{"formula": "interstitial O atom in the vicinity of the a-ZrO2/a-Al2O3 interface", "case": "a-ZrO2 side, 2.7 Å from interface 1, nearest neighbors 1 Al and 1 O (q = +2), 3 Al (q = -2)", "xc": "r²SCAN", "remark": "one site in one model; a metastable level in HSE06; the glass itself may hold the carrier; includes a wider rearrangement of the stack; not converged with the cell's size; its depth differs with its charge; the same calculation in HSE06 missed its lab check", "Et − Ev (-1/-2), a-ZrO2 [eV]": 0.72}
{"formula": "vacant O site near the boundary between non-crystalline ZrO2 and non-crystalline SiO2", "case": "3-coordinated site (all Zr) in amorphous ZrO2, 1.3 Å away from interface 2", "xc": "TASK", "remark": "one site in one model; the glass itself may hold the carrier; the defect moves or rebonds away from this site; a nearby site is lower; a lower state of another sort isn't counted; a lower structure may be missing; the same calculation in HSE06 missed its lab check", "Et − Ev (+2/0), a-ZrO2 [eV]": 4.06}